With DFT-HSE06, we obtain for Pb2VMo2Se10 (P-3m1, trigonal) (constrained to the Sn2VMo2Se10 lattice) (remark: doubtful: the cells may be in different spin or electronic states, so their differences needn't come from the stated change) a net spin moment of 0.07 Bohr magnetons per atom.